First-principles data

| formula | space group | case | functional | remark | result |
|---|---|---|---|---|---|
| Ca4PtAu | P4/mmm, No. 123 | - | HSE06 | doubtful: it includes the strain energy of another functional's geometry | ΔHf -0.63 eV atom⁻¹ |
| Ga3Al3AsSb5 | P3m1, No. 156 | neutral gallium antisite on the aluminum site (Ga_Al) (site 3 of 3), cell size N_atoms = 36 | r2SCAN | - | calculated largest spacing between adjacent energy levels near the Fermi level 0.351 eV; calculated gap between the highest occupied and lowest unoccupied levels 0.351 eV |